DFT results

| Formula | Space group | Theory | Result |
|---|---|---|---|
| Sr2Ni2Ge2N | C2/m | r²SCAN | modulus of rigidity (G) 27.2 GPa; Young's modulus E 71.1 GPa; Poisson's ratio σ 0.31; ρ 5.58 g/cm^3; bulk modulus 57.9 GPa; universal anisotropic index 1.1 |
| CaHf4Pd5 | P4/mmm | r²SCAN | ΔH_f -0.6 eV per atom |